First-principles data

r2SCAN+D3(BJ) run on tetragonal BiSbOS2 (P4/nmm), +3% biaxial strain parallel to (001) finished: total energy per atom referenced to zero strain = 22.08 meV atom⁻¹, half-trace of the in-plane stress tensor (compression negative) = 5.379 GPa
HSE06 hybrid DFT run on cubic WMnFeAl (F-43m), -1% biaxial strain parallel to (001) finished: total energy per atom referenced to zero strain = 4.397 meV atom⁻¹, half-trace of the in-plane stress tensor (compression negative) = -5.868 GPa
DFT-LDA run on zincblende BP, -1% [110] uniaxial strain finished: total energy per atom referenced to zero strain = 1.400 meV atom⁻¹, uniaxial stress (+ tensile, − compressive) = -3.925 GPa
PET-OMAD-S+D3(BJ) (machine-learned potential) run on BeSe (P4/nmm), +0.5% uniaxial strain along [100] finished: total energy per atom referenced to zero strain = 0.176 meV atom⁻¹, uniaxial stress (+ tensile, − compressive) = 0.657 GPa
r2SCAN meta-GGA run on wurtzite AlSb, +0.75% biaxial strain parallel to (0001) finished: total energy per atom referenced to zero strain = 1.335 meV atom⁻¹, half-trace of the in-plane stress tensor (compression negative) = 0.946 GPa
r2SCAN+D3(BJ) run on rhombohedral Mo2SSe2Te (R3m), +1.2% biaxial strain parallel to (0001) finished: total energy per atom referenced to zero strain = 3.995 meV atom⁻¹, half-trace of the in-plane stress tensor (compression negative) = 2.519 GPa
DFT (PBEsol) run on triclinic ordered MgAs0.5P3.5 (P1), +2% biaxial strain parallel to (001) finished: total energy per atom referenced to zero strain = 5.162 meV atom⁻¹, half-trace of the in-plane stress tensor (compression negative) = 2.045 GPa
r2SCAN meta-GGA run on rhombohedral MgZrN2 (R-3m), +2% biaxial strain parallel to (0001) finished: total energy per atom referenced to zero strain = 14.06 meV atom⁻¹, half-trace of the in-plane stress tensor (compression negative) = 9.745 GPa
r2SCAN meta-GGA run on orthorhombic CsH2I (Pmmn), (001) plane strained biaxially by +2.4%, remaining dimensions unchanged finished: total energy per atom referenced to zero strain = 2.219 meV atom⁻¹, half-trace of the in-plane stress tensor (compression negative) = 0.432 GPa
AM05 run on half-Heusler TiIrSb (F-43m), +2.4% uniaxial strain along [110] finished: total energy per atom referenced to zero strain = 6.287 meV atom⁻¹, uniaxial stress (+ tensile, − compressive) = 4.539 GPa
r2SCAN meta-GGA run on rhombohedral BSiPN4 (R3), +3% biaxial strain parallel to (10-10) finished: total energy per atom referenced to zero strain = 30.77 meV atom⁻¹, half-trace of the in-plane stress tensor (compression negative) = 13.55 GPa
GFN1-xTB (tight binding) run on hexagonal ordered Sn0.5Ge0.5 (P63mc), -1% [0001] uniaxial strain finished: total energy per atom referenced to zero strain = 0.771 meV atom⁻¹, uniaxial stress (+ tensile, − compressive) = -0.920 GPa
r2SCAN meta-GGA run on HgZn2SeTe2 (Imm2), +1% uniaxial strain along [010] finished: total energy per atom referenced to zero strain = 0.518 meV atom⁻¹, uniaxial stress (+ tensile, − compressive) = 0.576 GPa
rVV10 run on monoclinic Br2ICl (C2/m), +3% biaxial strain parallel to (001) (remark: doubtful: it relaxed to a cell whose proportions differ from the given one's by over 8%) finished: total energy per atom referenced to zero strain = 3.216 meV atom⁻¹, half-trace of the in-plane stress tensor (compression negative) = 0.539 GPa
WC run on monoclinic CaPb2SnTe4 (P2/m), +1.2% [001] uniaxial strain finished: total energy per atom referenced to zero strain = 0.644 meV atom⁻¹, uniaxial stress (+ tensile, − compressive) = 0.538 GPa
rigid-ion Morse (force field) run on rocksalt CaO, -2% biaxial strain parallel to (111) finished: total energy per atom referenced to zero strain = 6.443 meV atom⁻¹, half-trace of the in-plane stress tensor (compression negative) = -3.885 GPa
DFT (PBEsol) run on tetragonal AgGaS2, -0.75% [001] uniaxial strain finished: total energy per atom referenced to zero strain = 0.132 meV atom⁻¹, uniaxial stress (+ tensile, − compressive) = -0.268 GPa
MACE-MPA-0 (machine-learned potential) run on tetragonal Rb2Sc2F4Br3Cl (I4mm), -4.5% biaxial strain parallel to (001) finished: total energy per atom referenced to zero strain = 47.01 meV atom⁻¹, half-trace of the in-plane stress tensor (compression negative) = -7.249 GPa
PET-OMat-S+D3(BJ) (machine-learned potential) run on InAl4PAs4 (R3m), +3% biaxial strain in the (0001) plane finished: total energy per atom referenced to zero strain = 18.62 meV atom⁻¹, half-trace of the in-plane stress tensor (compression negative) = 4.102 GPa
r2SCAN meta-GGA run on orthorhombic Li2CdGeSe2Te2 (Fmm2), (010) plane strained biaxially by +2%, remaining dimensions unchanged finished: total energy per atom referenced to zero strain = 4.830 meV atom⁻¹, half-trace of the in-plane stress tensor (compression negative) = 1.337 GPa
r2SCAN meta-GGA run on hexagonal LuCuO2 (P63/mmc), -1% biaxial strain parallel to (10-10) finished: total energy per atom referenced to zero strain = 2.691 meV atom⁻¹, half-trace of the in-plane stress tensor (compression negative) = -3.012 GPa
optB88-vdW run on rhombohedral Li2TlAsI6 (R-3), under uniaxial strain of +2% in the [0001] direction, other dimensions fixed finished: total energy per atom referenced to zero strain = 0.654 meV atom⁻¹, uniaxial stress (+ tensile, − compressive) = 0.272 GPa
SevenNet-l3i5 (machine-learned potential) run on trigonal Ti3C2N (P-3m1), +1.6% [1-100] uniaxial strain finished: total energy per atom referenced to zero strain = 3.138 meV atom⁻¹, uniaxial stress (+ tensile, − compressive) = 6.240 GPa
optB88-vdW run on Al3BN2P2 (P-4m2), +2.4% biaxial strain in the (001) plane finished: total energy per atom referenced to zero strain = 10.11 meV atom⁻¹, half-trace of the in-plane stress tensor (compression negative) = 5.085 GPa
DFT (PBEsol) run on rhombohedral CdZn4Se2Te3 (R3m), +1% [1-100] uniaxial strain finished: total energy per atom referenced to zero strain = 0.500 meV atom⁻¹, uniaxial stress (+ tensile, − compressive) = 0.600 GPa
PET-OMAD-S+D3(BJ) (machine-learned potential) run on β-V2O5, -1.2% biaxial strain parallel to (001) finished: total energy per atom referenced to zero strain = 2.645 meV atom⁻¹, half-trace of the in-plane stress tensor (compression negative) = -3.263 GPa
rVV10 run on Mg2Al2Te4Se (P-3m1), +1% uniaxial strain along [1-100] finished: total energy per atom referenced to zero strain = 0.500 meV atom⁻¹, uniaxial stress (+ tensile, − compressive) = 0.545 GPa
PET-OMat-S (machine-learned potential) run on orthorhombic BaSrPdAg (Amm2), +1% biaxial strain parallel to (001) finished: total energy per atom referenced to zero strain = 0.846 meV atom⁻¹, half-trace of the in-plane stress tensor (compression negative) = 0.431 GPa
r2SCAN meta-GGA run on Sc2O2S (P-3m1), -1.5% uniaxial strain along [0001] finished: total energy per atom referenced to zero strain = 2.025 meV atom⁻¹, uniaxial stress (+ tensile, − compressive) = -2.999 GPa
r2SCAN meta-GGA run on GeSi2 (Imma), -3% biaxial strain in the (001) plane finished: total energy per atom referenced to zero strain = 21.67 meV atom⁻¹, half-trace of the in-plane stress tensor (compression negative) = -5.689 GPa
TM run on trigonal NaLiCdO2 (P3m1), -1.5% biaxial strain parallel to (11-20) finished: total energy per atom referenced to zero strain = 2.708 meV atom⁻¹, half-trace of the in-plane stress tensor (compression negative) = -2.265 GPa
Hartree-Fock run on Ga2Al5As2Sb5 (R3m), +2.4% uniaxial strain along [0001] finished: total energy per atom referenced to zero strain = 6.609 meV atom⁻¹, uniaxial stress (+ tensile, − compressive) = 3.084 GPa